## tetragonal MgK₂ZnH₂F₄ (space group I4/mmm)
B3LYP results
G_VRH: 24.35 GPa
VRH-averaged elastic modulus E: 58.97 GPa
highest phonon frequency at q = 0 for the cell used in the calculation: 1770 cm^-1
Poisson's ratio (Voigt–Reuss–Hill average): 0.211
longitudinal sound speed in the polycrystalline material: 4.748 km/s
polycrystalline transverse sound velocity: 2.873 km/s